Relaxed structures from a DFT study of Zn on Al's site near the interface of amorphous Al2O3 on amorphous InGaZnO4

They can include metastable forms and reference structures, such as a clean host or a free molecule. Learned potentials proposed many of the starting structures, and made any amorphous part.

A periodic cell (Al103Ga40In40O316Zn41, charge -1), relaxed in HSE06:
540
Lattice="11 11 0 -11 11 0 0 0 25.6374" pbc="T T T"
Ga -2.66 3.714 0.248
O -3.444 9.462 0.226
O 0.253 20.89 0.222
O 7.571 9.416 0.331
O 0.214 9.923 0.252
Ga -2.748 14.734 0.293
O 5.558 7.167 0.388
In 2.564 3.936 0.454
In 2.584 14.956 0.47
O -5.304 7.193 0.648
Zn -4.124 11.217 0.637
Zn 6.8 11.165 0.616
Zn 3.518 11.554 0.637
Zn -7.466 11.542 0.652
Ga -5.345 16.336 0.985
O -2.087 16.325 1.034
O -2.048 5.309 1.069
In -0.087 6.111 1.137
In -7.43 7.513 1.065
In 3.497 7.503 1.061
In -1.626 9.062 1.074
O -5.097 14.252 1.138
Ga 5.687 16.308 1.071
In -0.081 17.121 1.131
O 1.377 18.695 1.114
In -1.58 20.066 1.076
O 1.285 7.712 1.198
O 5.821 14.247 1.196
O 3.81 5.373 1.28
O 3.829 16.397 1.287
O -1.907 2.674 1.608
Zn -0.003 2.868 1.607
O -7.662 9.807 1.575
O 3.303 9.854 1.603
O -7.927 13.216 1.617
O 3.036 13.223 1.628
O -1.933 13.687 1.609
Zn -0.022 13.891 1.617
O 0.395 0.935 1.715
O 0.381 11.966 1.734
Zn -9.541 9.641 1.807
Zn 1.434 9.647 1.826
O 0.895 4.468 2.194
O 0.879 15.493 2.191
O -5.201 11.305 2.312
O 5.797 11.287 2.332
O 8.83 10.534 2.533
O -2.209 10.568 2.497
Ga -5.18 13.126 2.535
O -1.332 18.499 2.522
O -1.399 7.525 2.552
Ga 5.819 13.107 2.567
O -4.649 16.629 2.782
O -4.63 5.582 2.868
Zn -2.577 5.78 2.915
Zn -2.591 16.791 2.899
O 4.287 7.713 3.033
O -6.709 7.708 3.074
Ga -0.64 11.295 3.087
Ga 10.387 11.288 3.092
Ga -8.143 13.028 3.416
Ga 2.84 13.027 3.427
Zn -2.143 2.859 3.505
O 0.386 9.726 3.504
In -6.73 9.883 3.453
In 4.256 9.9 3.457
Zn -2.149 13.861 3.516
O 0.425 20.712 3.49
O 1.09 17.724 3.734
O 1.052 6.713 3.755
O 7.171 13.047 3.816
O -3.846 13.062 3.81
O -6.391 13.686 3.847
O 4.601 13.663 3.878
Zn -6.008 15.695 3.92
Ga -0.242 18.965 3.949
Ga 1.35 4.872 3.963
Ga -0.273 7.97 3.951
Zn 4.995 15.673 3.977
Ga 1.348 15.879 3.966
In -3.621 10.918 4.138
In 7.379 10.905 4.127
O -8.09 11.355 4.114
Zn 2.88 7.125 4.247
O 2.9 11.369 4.158
O -1.728 15.567 4.242
O -1.719 4.553 4.261
In -4.986 7.339 4.29
In 5.995 7.344 4.277
Zn 2.903 18.116 4.29
O 1.667 3.007 4.368
O -4.977 9.399 4.4
O 6.008 9.397 4.408
O 1.633 14.014 4.356
O -0.864 1.459 4.488
O 3.215 5.19 4.545
O -0.897 12.46 4.488
O 3.212 16.174 4.57
Zn -9.381 10.187 5.031
Zn 1.601 10.177 5.027
O -3.133 17.92 5.005
O -3.13 6.916 5.054
O -8.02 8.842 5.135
O 2.973 8.836 5.111
O -2.267 10.078 5.522
O 8.729 10.08 5.52
Ga -5.285 13.425 5.475
Ga 5.693 13.406 5.506
O -4.834 15.233 5.483
O 6.16 15.208 5.532
Zn 0.141 2.951 5.674
Zn 0.132 13.956 5.676
O -0.392 19.115 5.74
O -0.384 8.121 5.75
O 0.859 4.9 5.888
O -4.422 11.897 5.941
O 6.563 11.88 5.94
O 0.849 15.913 5.891
In -2.776 16.026 5.939
In -2.763 5.016 5.957
O -5.966 6.846 6.12
O 5.047 6.854 6.118
In 2.798 4.033 6.35
In 2.785 15.045 6.378
In -1.233 11.542 6.494
In 9.772 11.543 6.483
In -2.347 8.236 6.592
O -6.847 13.329 6.567
O 4.134 13.332 6.592
In -2.365 19.234 6.563
Zn 0.282 6.543 6.703
O -10.184 10.738 6.722
O 0.82 10.743 6.726
Zn 0.268 17.55 6.716
In -7.132 8.312 6.942
In 3.859 8.309 6.925
O -1.258 2.599 7.04
O -1.265 13.6 7.041
Zn 2.74 11.945 7.101
Zn -8.245 11.953 7.117
O 1.503 2.532 7.186
O 1.492 13.542 7.189
O -6.846 10.411 7.303
O 4.148 10.402 7.29
Zn -5.375 5.403 7.378
O -1.599 6.305 7.374
Zn -5.376 16.418 7.381
O -1.625 17.317 7.361
O 1.734 7.706 7.604
O 1.722 18.708 7.617
In -4.626 10.836 7.672
In 6.369 10.825 7.67
O -3.572 4.437 7.785
O -3.949 8.828 7.82
O 7.057 8.823 7.82
O -3.581 15.439 7.77
Ga 0.816 9.314 7.917
Ga 0.818 20.323 7.928
O 3.989 4.502 7.98
O 3.983 15.502 8.011
O 8.438 11.429 8.145
O -2.559 11.428 8.161
In -2.908 13.569 8.509
In 8.086 13.558 8.5
Ga -6.576 13.736 8.546
O -0.87 9.061 8.648
Ga 4.408 13.723 8.565
O -4.912 12.9 8.653
O 6.081 12.899 8.665
O -0.863 20.075 8.672
In 0.252 3.021 8.814
In 0.244 14.025 8.817
Zn -2.435 5.508 9.01
O -6.808 8.344 9.032
O 4.197 8.34 9.021
Zn -2.455 16.522 9.006
O -7.661 12.19 9.124
O 3.33 12.172 9.112
Ga -7.113 10.242 9.195
Ga 3.884 10.235 9.182
O -5.094 6.122 9.269
O 5.916 6.124 9.278
O -9.023 9.79 9.354
O 1.974 9.776 9.35
O -0.029 1.103 9.57
O -1.567 3.78 9.627
Zn 2.265 7.615 9.576
O -0.03 12.1 9.556
O -1.561 14.805 9.629
Zn 2.25 18.607 9.583
In -4.71 8.145 9.65
In 6.291 8.152 9.656
O -5.302 10.399 9.79
O 5.695 10.394 9.78
O 1.688 3.909 9.995
In -1.63 10.933 9.997
In 9.375 10.913 9.968
O 1.663 14.9 10.025
Ga -1.013 7.906 10.145
O -2.668 7.051 10.223
Zn -9.329 11.522 10.172
Zn 1.671 11.519 10.152
O -2.671 18.063 10.229
Ga -1.015 18.914 10.168
Ga 4.715 5.309 10.391
O 0.495 6.936 10.388
O 4.503 14.44 10.379
O -6.468 14.453 10.36
Ga 4.692 16.298 10.361
O 0.486 17.933 10.402
Zn 6.136 12.237 10.566
Zn -4.857 12.254 10.556
O -2.904 12.51 10.595
O 8.092 12.475 10.596
O 3.228 6.449 10.771
O 3.216 17.436 10.764
Ga 2.884 3.03 11.171
Ga 2.856 14.028 11.208
O -1.249 9.371 11.309
O -1.246 20.385 11.327
In 1.234 5.35 11.586
In 1.183 16.332 11.614
In -1.816 2.826 11.722
O -8.817 12.443 11.738
O 2.186 12.411 11.733
In -1.796 13.843 11.749
O -5.111 8.488 11.938
O -7.625 9.369 11.865
O 3.384 9.372 11.89
O -5.553 5.935 12.018
O 5.451 5.948 12.041
Zn -3.458 6.261 11.968
Ga -6.778 7.523 11.983
Ga 4.232 7.536 12.004
O 5.898 8.501 11.955
Zn -3.448 17.276 11.985
O -0.053 3.706 12.171
O -5.752 12.224 12.233
O 5.27 12.232 12.261
O -0.046 14.693 12.266
O -2.854 4.516 12.407
Zn -6.01 10.337 12.408
Zn 4.989 10.347 12.448
O -2.885 15.515 12.392
O 2.866 4.278 12.489
O 2.84 15.278 12.523
O -0.838 1.148 12.848
O -0.858 12.084 12.8
Ga 0.987 1.311 13.123
Ga -1.199 8.921 13.107
Ga 0.966 12.242 13.097
Ga -1.201 19.941 13.127
O -2.708 7.754 13.197
O -2.697 18.762 13.211
O 0.55 8.254 13.428
Ga -8.709 9.122 13.36
Ga 2.289 9.108 13.378
Zn 4.36 15.908 13.441
O 0.553 19.289 13.448
Zn 4.345 4.923 13.467
O 3.282 7.341 13.536
O 3.281 18.356 13.523
O 0.613 5.588 13.648
O 0.571 16.627 13.644
Ga -5.068 13.042 13.692
Ga 5.946 13.056 13.723
Ga -4.318 8.429 13.756
Ga 6.696 8.444 13.777
O -3.216 13.176 13.768
O 7.802 13.199 13.816
Al 0.011 3.988 13.919
O -9.438 10.778 13.948
O 1.529 10.732 13.976
O -5.126 14.842 14.015
O 5.893 14.862 14.019
Al -3.222 4.065 14.073
O -4.766 10.178 14.062
O 6.266 10.199 14.074
Al 0.082 14.994 14.059
Al -3.24 15.053 14.056
O 1.05 13.539 14.337
O 1.043 2.643 14.362
O -1.497 9.924 14.593
O 9.496 9.938 14.613
Al 0.663 6.955 14.658
Al 0.645 17.982 14.671
In -1.697 12.06 14.79
In 9.311 12.063 14.826
O -1.545 14.789 14.823
O -1.507 3.864 14.851
O -3.518 5.575 15.046
O -3.516 16.576 15.029
O -7.886 9.225 15.124
O 3.119 9.217 15.132
O -5.244 7.601 15.216
O 5.756 7.603 15.218
Al -7.345 7.497 15.336
O 4.153 5.701 15.384
Al 3.659 7.503 15.363
O -5.689 12.447 15.371
O 5.333 12.458 15.401
O 4.142 16.692 15.359
O -0.796 7.208 15.591
O -0.796 18.241 15.633
O 1.99 6.759 15.746
Al -9.032 10.445 15.692
Al 1.961 10.41 15.739
Al -4.828 10.922 15.662
Al 6.206 10.938 15.68
O 1.986 17.761 15.745
Al -5.156 5.656 15.833
Al -5.143 16.686 15.835
O 3.083 3.428 15.887
O 3.098 14.398 15.871
Al -1.146 8.946 16.036
Al 1.409 2.554 16.133
Al -2.353 6.473 16.078
Al 1.433 13.518 16.094
O 0.683 15.263 16.082
Al 2.466 16.041 16.102
Al -2.369 17.497 16.072
Al -1.169 19.978 16.086
Al 2.496 5.078 16.179
O -3.186 11.295 16.198
O 7.841 11.306 16.24
O -8.749 12.022 16.32
O 2.259 11.997 16.337
O -0.453 1.888 16.427
O 0.717 4.281 16.407
O -2.785 8.237 16.382
O 8.182 8.254 16.351
O 0.466 9.618 16.428
O -0.452 12.864 16.446
Al -6.393 13.761 16.426
O 0.474 20.672 16.38
Al 4.595 13.73 16.482
Al -1.157 14.566 16.642
Al -1.145 3.579 16.697
O -5.471 9.736 16.785
O 5.539 9.756 16.766
O -5.225 15.089 16.773
O 5.756 15.079 16.8
Al -4.476 8.207 16.92
Al 6.505 8.226 16.934
O -2.074 5.125 17.21
O -2.906 13.773 17.192
O 8.091 13.788 17.234
O -2.057 16.122 17.168
O -7.043 7.653 17.295
O 4.011 7.679 17.327
O -4.337 6.384 17.354
O -4.308 17.385 17.355
Al -3.702 4.288 17.639
Al -3.681 15.285 17.602
O 2.708 10.135 17.671
O -8.272 10.163 17.679
Al -6.812 9.299 17.837
Al -3.103 12.129 17.754
Al 7.896 12.143 17.801
O 2.61 5.254 17.939
Al 4.218 9.352 17.855
O -6.691 12.926 17.933
O 2.523 16.207 17.869
O 4.274 12.896 17.989
O 1.538 2.543 18.123
O 1.539 13.583 18.068
Al 0.981 20.578 18.089
Al 1.009 9.538 18.158
Al 2.618 12.031 18.197
Al -8.361 12.055 18.159
Al 2.731 17.869 18.34
O -0.714 3.478 18.543
Al 1.134 4.332 18.523
Al 2.873 6.894 18.476
O -0.685 14.503 18.476
O -0.817 20.075 18.533
O 1.44 7.899 18.631
O -0.76 9.068 18.646
O -4.514 11.508 18.63
Al -0.121 12.784 18.61
Al 1.151 15.295 18.641
O 1.375 18.944 18.561
Al -0.107 1.786 18.715
O -4.271 8.481 18.7
O 6.75 8.506 18.698
O 6.487 11.548 18.665
O -1.679 11.786 18.724
O 0.866 11.222 18.809
O 9.338 11.793 18.757
O 0.089 5.736 18.875
O -10.131 11.183 18.861
O 0.116 16.734 18.876
Al -3.792 6.773 19.137
Al -3.79 17.823 19.13
Al -1.545 5.032 19.246
Al -1.549 16.027 19.196
O -3.534 4.74 19.338
O -2.063 6.823 19.345
Al -0.289 7.409 19.304
O -3.479 15.649 19.305
O -2.054 17.814 19.297
Al -0.307 18.419 19.256
Al 5.087 12.435 19.539
Al -5.87 12.48 19.463
O -6.46 9.327 19.621
O 4.58 9.553 19.555
Al 9.474 10.272 19.644
Al -1.53 10.294 19.658
Al -4.631 9.942 19.776
Al 6.35 9.939 19.829
O -7.641 11.866 19.878
O 3.312 11.823 19.969
O 3.447 17.731 19.955
O 3.604 6.681 20.067
O 1.83 4.247 20.32
O -5.062 6.389 20.33
O 6.074 6.314 20.366
O 0.423 12.942 20.426
O -4.971 13.748 20.437
O 5.943 13.853 20.427
O 1.868 15.246 20.353
O 0.424 1.874 20.5
O -3.027 10.143 20.486
O 8.002 10.126 20.499
Al -6.165 7.754 20.735
O 1.874 9.72 20.744
Al -10.048 11.162 20.742
Al 0.929 11.234 20.703
Al -4.769 15.554 20.744
Al 6.142 15.644 20.779
O -8.933 9.742 20.855
Al -7.245 10.456 20.938
O -5.43 11.319 20.871
O -1.221 15.71 20.928
O -1.231 4.697 20.974
O 0.082 7.441 21.032
Al 3.613 10.22 20.959
O 5.721 11.413 20.968
O 0.109 18.462 20.983
Al 2.949 5.412 21.06
O -0.631 10.466 21.108
Al 2.942 16.468 21.069
O -0.567 21.319 21.083
Al 5.002 7.46 21.266
Al 1.28 3.011 21.453
O -4.814 8.765 21.452
O 6.226 8.793 21.465
Al 1.281 13.998 21.473
O 4.372 4.465 21.6
Al 6.633 12.767 21.735
O 4.372 15.585 21.662
Al 0.074 5.763 21.83
Al 1.637 8.164 21.754
O 3.557 8.487 21.84
Al -4.378 12.623 21.8
Al 0.048 16.78 21.794
Al 1.657 19.151 21.767
O -7.395 8.23 22.003
O 1.857 6.291 22.146
Al -3.419 9.602 22.117
Al 7.603 9.644 22.146
O -2.72 13.318 22.237
O 8.266 13.39 22.23
O 1.811 17.267 22.16
O -3.833 4.859 22.304
O -3.782 15.793 22.278
Al -2.137 4.202 22.425
Al -2.097 15.178 22.381
O 0.998 11.475 22.511
O -8.346 13.4 22.476
O 2.663 13.483 22.521
O 0.478 3.996 22.645
O -10.028 11.398 22.557
O 0.393 14.956 22.631
O -7.147 10.918 22.749
O 3.856 10.966 22.723
O 5.158 6.657 22.937
Al -0.406 10.255 22.862
Al -6.875 14.28 22.866
Al 4.143 14.345 22.903
Al -0.409 21.191 22.874
O -1.961 9.076 22.981
O 9.052 9.053 23.003
O -4.007 11.09 22.991
O -1.205 5.95 23.094
O 7.19 11.205 23.071
O -5.408 13.323 23.102
O 5.591 13.319 23.113
O -1.213 16.932 23.08
O 0.726 8.865 23.273
Al -8.561 11.813 23.298
Al 2.462 11.856 23.283
O 0.749 19.806 23.272
O -5.966 6.476 23.622
Al -6.857 7.934 23.632
Al 5.395 11.032 23.625
Al -4.461 16.809 23.569
Al -4.433 5.758 23.712
Al -1.727 7.468 23.745
Zn 4.083 8.174 23.663
Al -5.653 10.858 23.709
Al 8.517 12.493 23.777
Al -1.735 18.44 23.764
Al -2.293 12.729 23.857
O -1.697 3.59 24.195
O -3.424 7.159 24.186
O -5.642 9.151 24.241
O 5.557 9.369 24.217
O -1.009 11.538 24.177
O 9.953 11.485 24.168
O -1.701 14.541 24.203
O -3.441 18.158 24.168
Al 0.073 3.91 24.319
Al 0.084 14.922 24.326
O -6.958 14.466 24.632
O 4.075 14.501 24.663
O 2.828 19.056 24.767
O 2.707 8.095 24.886
O 2.111 11.538 24.942
Al 0.966 8.417 25.029
O -8.877 11.513 24.96
Al -5.29 13.672 24.976
Al 5.722 13.695 25.043
O -4.433 15.648 24.983
Al 1.034 19.37 25.007
O -4.333 4.593 25.09
Al 6.553 8.278 25.127
O -3.509 12.98 25.15
O 0.978 5.105 25.228
O -0.777 7.669 25.235
Al -4.457 8.214 25.175
O -5.812 11.824 25.21
O 5.172 11.883 25.217
O 7.488 12.97 25.174
O 0.992 16.122 25.214
O -0.749 18.64 25.232
O 0.564 2.546 25.32
O 0.556 13.57 25.34
Al 0.402 0.724 25.467
Al 0.415 11.743 25.493
